Computed values

When fergusonite YbNbO4 is calculated with DFT (r2SCAN), the electron density of states mass is 18 m_e, the effective density of conduction states at 300 K is 1.9e+21 per cm³, the distance to the next conduction band of its spin is 0.00 eV, the distance to the conduction bottom of the other spin is 2.91 eV, the hole mass is 4.1 m_e and the hole density of states mass is 3.0 m_e.